DFT results

With PBEsol with a finer k-mesh on r2SCAN+rVV10 geometries, we obtain for a zero-bias junction of FE Hf0.5Zr0.5O2(001) (Pca2_1) with Ti-terminated TiN(111) on both sides (8 cation planes, ordered alloy model, TiN in the rock-salt structure strained to fit the film, abrupt interfaces with a single polar domain, P counted from cubic fluorite, top-interface first electrode plane with its metal swapped for Mo, polarized toward the top interface) (remark: the same calculation in HSE06 missed its lab check) an electron Schottky barrier height with polarization pointing away from the interface of 0.82 eV, an electron Schottky barrier height with polarization pointing toward the interface of 1.71 eV, a hole injection barrier at the electrode from which the polarization points away of 3.24 eV and a hole injection barrier at the electrode to which the polarization points of 2.35 eV.